Computed values

formula, system, method, remark, principal ⁶⁹Ga hyperfine value (smallest in size) [MHz], principal ⁶⁹Ga hyperfine value (middle in size) [MHz], principal ⁶⁹Ga hyperfine value (largest in size) [MHz]
GaN (gallium nitride), "Al_Ga–Fe_Ga, charge 0, spin 5/2, about C1 symmetry, nucleus: Ga with 4 N at 1.94 to 1.95 Å, 3.2 Å from the atom with the most spin, mean of 2 alike", DFT-HSE06, the isotropic part lacks core polarization, 5.08, 5.87, 8.30